{"formula": "Ga8As7P", "sg": "P3m1", "case": "-2.4% biaxial strain in the (0001) plane", "xc": "r²SCAN", "strain energy per atom [meV atom⁻¹]": 15.41, "half-trace of the in-plane stress tensor (compression negative) [GPa]": -4.786}